DFT results

diffusion of the Si self-interstitial along the Σ3 (112)[1-10] symmetric tilt grain boundary in fluorite CoSi2
functional: r2SCAN
remark: not checked against measurements; the defect's lowest form includes an antisite, and might come apart
migration barrier Em, [1-10] direction: 0.69 eV
migration barrier Em, [11-1] direction: 1.64 eV
lowest-direction migration energy relative to bulk: -2.34 eV
migration barrier in the easiest direction minus the bulk's, plus the segregation energy: -2.48 eV

H-terminated Si(100)-(2×1), one H per dimer atom, etch step (*Si)SiF3 + HF(g) → *SiH + SiF4(g) (HF breaking the last Si-Si back bond; once the site has reacted with 2 HF), 1.18 nm² cell
functional: ωB97M-V//r2SCAN+rVV10 with a CCSD(T) cluster correction
remark: not checked against measurements
adsorption energy E_ads prior to reaction, with negative values for exothermic adsorption: -0.24 eV
ΔE (separated reactants → separated products): -1.54 eV
energy of the adsorbed product state with respect to the separated reactants: -1.81 eV
E_des of the gaseous product: 0.28 eV